Computed values

r2SCAN+rVV10 gives a gain peak (mostly the umbrella of CH3 bonded to Si) in the infrared difference spectrum (after less before, reacting groups only, field normal to the surface, 20 cm-1 line width) of the step SiMe3(NMe2) → SiMe3* + NMe2* on O/Mo(110) (2×1), 0.5 ML in threefold hollow sites (1.1 nm² cell) (remark: such values missed their lab check in r2SCAN+rVV10; the product may have lower forms) a wave number (harmonic) of 1270 cm⁻¹.
DFT-PBEsol gives the band of the O-H stretch of hydrogen-bonded OH bonded to Ta (one mode per cell) at the reacting site after the step Ta-O-H* + HfCl4 → Ta-O-HfCl3* + HCl (earlier: TaCl5 binds at O-H and loses Cl as HCl, then H2O replaces the grafted group's Cl with OH, releasing HCl (four times)) on OH-terminated α-cristobalite SiO<sub>2</sub>(101) with 4.9 single Si-OH groups per nm² (1.6 nm² cell) (remark: such values missed their lab check in r2SCAN+rVV10; the product may have lower forms) a wave number (harmonic) of 3164 cm⁻¹.